a single Mo adatom on Al(100) was studied in r2SCAN+rVV10 (remark: this method missed its lab check on barriers; the adatom is metastable, as it's lower once it enters or rearranges the surface; functionals disagree on its spin), where its adatom–substrate atom exchange barrier equals 0.172 eV.

Within PBEsol, a single Mo adatom on a 1-ML pseudomorphic Zn overlayer on Cu(100) (remark: not checked against measurements; the adatom is metastable, as it's lower once it enters or rearranges the surface; the adatom is partly embedded, or the surface buckles under it; probably depends on the cell's size; the added element's arrangement is assumed) is found to have an adatom–substrate atom exchange barrier of 0.532 eV.